## HCOOH* dissociation to COOH* + H* on PF₃/Mo(110) with 3.6 PF₃ species/nm², lateral cell area: 1.12 nm²
r2SCAN+rVV10//rev-vdW-DF2 results
remark: the same calculation in rev-vdW-DF2 missed its lab check on clean surfaces' barriers; any barrier to entering the layer is left out
TS energy vs. gas-phase reactant: -1.61 eV